crystal & system & functional & energy relative to the P63/m structure [meV/atom] \\
\hline
β-trisilicon tetranitride & initialized in the P63 phase & DFT (PBE) & 0.00 \\